Computed values

- monoclinic BiAuCaSe3 [P21/m], (010) slab, 8.1 Å slab: PBEsol average nearest-neighbor distance 2.638 Å, vertical distance between the film's topmost and bottommost nuclei 7.492 Å, separation of the closest pair of atoms 2.469 Å
- tetragonal W4Ti [I4/m], (101) slab, 8.6 Å slab: r2SCAN average nearest-neighbor distance 2.605 Å, vertical distance between the film's topmost and bottommost nuclei 7.657 Å, separation of the closest pair of atoms 2.536 Å
- ScZrTe [P4/nmm], (100) surface, 12.2 Å film: r2SCAN average nearest-neighbor distance 2.944 Å, vertical distance between the film's topmost and bottommost nuclei 10.52 Å, separation of the closest pair of atoms 2.916 Å
- Ta4VMn5 [P4/mmm], (101) surface, 8.8 Å film: r2SCAN average nearest-neighbor distance 2.464 Å, vertical distance between the film's topmost and bottommost nuclei 8.043 Å, separation of the closest pair of atoms 2.255 Å